{"formula": "trivalent silicon center (three Si-Si back bonds) plus added hydrogen near the (001) Si/Al2O3 boundary", "case": "at a depth of 0.6 Å in Si, measured from interface 2 between its lower (001) face and Al2O3", "xc": "r2SCAN", "remark": "one site in one model; shallow levels aren't counted; a lower structure may be missing", "equilibrium charge state for any Fermi level position in the Si gap [e]": 0.00}
{"formula": "an N dangling bond (backed by two Si) with added F near the interface of Si4O5N2 on Si(001)", "case": "4.5 Å into the amorphous Si4O5N2 from interface 2", "xc": "HISS", "remark": "one site in one model; shallow levels aren't counted; a lower structure may be missing", "equilibrium charge state for any Fermi level position in the Si gap [e]": 0.00}
{"formula": "oxygen vacancy near the HfSiO4/Si(001) interface", "case": "5.7 Å into amorphous HfSiO4 from interface 2, the lower (001) face of Si against HfSiO4, site bonded to 2 Si", "xc": "TASK", "remark": "one site in one model; shallow levels aren't counted", "equilibrium charge state for any Fermi level position in the Si gap [e]": 0.00}
{"formula": "SiO2 on Si(001) (model 3)", "case": "Si dangling bond (backed by three Si, a centre of the Pb family) with added SH near the interface, 0.9 Å into the Si from interface 1", "xc": "r2SCAN", "remark": "one site in one model; shallow levels aren't counted; a lower structure may be missing", "equilibrium charge state for any Fermi level position in the Si gap [e]": 0.00}